{"formula": "SnPd8As2", "sg": "P-1", "xc": "vdW-DF2", "DOS within ~0.4 eV of EF [states/eV per atom]": 0.401}
{"formula": "IrNbSr", "sg": "P4/nmm", "case": "hafnium-for-niobium substitution (Hf_Nb), 1 out of 8", "xc": "OFR2", "DOS within ~0.4 eV of EF [states/eV per atom]": 0.818}
{"formula": "AuPt5Mg2", "sg": "Pbam", "case": "neutral vacant magnesium site (Va_Mg), periodic cell with 32 atoms", "xc": "DFT-HSE06", "DOS within ~0.4 eV of EF [states/eV per atom]": 0.625}
{"formula": "Pt4HfSe9Te", "sg": "P3m1", "case": "neutral vacant selenium site (Va_Se) (site 1 of 9), periodic cell with 45 atoms", "xc": "r2SCAN+D3(BJ)", "DOS within ~0.4 eV of EF [states/eV per atom]": 0.216}
{"formula": "GaCu2Hf2", "sg": "P4/mbm", "case": "neutral vacant copper site (Va_Cu), periodic cell with 30 atoms", "xc": "BEEF-vdW", "DOS within ~0.4 eV of EF [states/eV per atom]": 0.687}
{"formula": "TaRu5", "sg": "C2/c", "case": "neutral Ta vacancy, 36-atom cell", "xc": "WC", "DOS within ~0.4 eV of EF [states/eV per atom]": 1.049}
{"formula": "Co4IrNb", "sg": "F-43m", "case": "nickel-for-cobalt substitution (Ni_Co), 1 out of 16", "xc": "DFT (LDA)", "DOS within ~0.4 eV of EF [states/eV per atom]": 1.500, "degree of spin polarisation around EF [%]": -40.83, "total spin magnetic moment of the cell [μ_B]": 18.09, "maximum spin magnetic moment on a single atom [μ_B]": 1.179}
{"formula": "L12 Rh3V", "case": "manganese-for-rhodium substitution (Mn_Rh), 1 out of 24", "xc": "r2SCAN+rVV10", "DOS within ~0.4 eV of EF [states/eV per atom]": 0.690, "degree of spin polarisation around EF [%]": -7.89, "total spin magnetic moment of the cell [μ_B]": 2.052, "maximum spin magnetic moment on a single atom [μ_B]": 3.404}